Calculated properties

With DFT-LDA, we obtain for N<sub>5</sub>Ti<sub>2</sub>VZr<sub>2</sub> [R-3m, No. 166] (+1.6% equibiaxial strain in (0001), other strain components zero) a calculated bandgap energy of 0.00 eV.

With GW (G0W0 from PBE), we obtain for MoSeTe [P-3m1, No. 164] a calculated bandgap energy of 0.78 eV.

Calculations on CdHgMg<sub>2</sub>Te<sub>4</sub> [Cm, No. 8] (+1% (010) biaxial strain) with GGA-PBE yield a calculated bandgap energy of 0.81 eV.

Calculations on TaWMo2Se8 [Pmm2] (-2.4% biaxial strain in the (010) plane) with PBE+D3(BJ) yield a calculated bandgap energy of 0.00 eV.

Calculations on Hf<sub>3</sub>S<sub>4</sub>Se<sub>2</sub> [P-3m1, No. 164] (+1% (0001) biaxial strain) with HSE06 hybrid DFT yield a calculated bandgap energy of 0.97 eV.

Calculations on TiVSi4 [P2/c] (+1% uniaxial strain along [100]) with DFT-LDA yield a calculated bandgap energy of 0.00 eV.

Calculations on ordered K<sub>0.5</sub>Li<sub>0.5</sub>Te [P6<sub>3</sub>/mmc, No. 194] (P = 1 GPa) with GGA-PBE yield a calculated bandgap energy of 0.00 eV.

With HSE06@PBE, we obtain for AsBiK<sub>4</sub>Zn [R3m, No. 160] (+1% equibiaxial strain in (10-10), other strain components zero) a calculated bandgap energy of 0.92 eV.

Calculations on BaPb2As2O8 [P1] with GGA-PBEsol yield a calculated bandgap energy of 3.17 eV.

Calculations on AlBiO3 [R-3] (-1.2% biaxial strain in the (0001) plane) with HSE06@PBE yield a calculated bandgap energy of 4.06 eV.

With GGA-PBE, we obtain for Al<sub>8</sub>Cu<sub>2</sub>PtRu [C222, No. 21] (-1.5% (001) biaxial strain) a calculated bandgap energy of 0.00 eV.

Calculations on cubic CdTe (-2.4% [111] uniaxial strain) with HSE06 hybrid DFT yield a calculated bandgap energy of 1.22 eV. When unstrained CdTe (F-43m) is measured, the band gap is 1.4 eV (298 K, direct).